Computed values

MgPt3 (Cmmm)
functional: OFR2
density of states within about 0.4 eV of the Fermi energy: 0.665 states/eV per atom

Mn<sub>2</sub>Au<sub>9</sub>Ag (P4/mmm), neutral V<sub>Mn</sub> defect, 24-atom host supercell
functional: r2SCAN
remark: not the ground state
density of states within about 0.4 eV of the Fermi energy: 0.339 states/eV per atom
DOS spin polarization near E<sub>F</sub>: -13.92 %
total magnetic moment per cell: 14.29 μB
max. atomic spin moment m<sub>s</sub>: 4.527 μB